Calculated properties

Within HSE06, Sc2MoO5 (space group C2/m) is found to have a ΔH_f of -3.02 eV per atom.

ZnRh2SnO6 (space group C2/m, monoclinic) was studied in r2SCAN+rVV10, where its ΔH_f equals -1.36 eV per atom.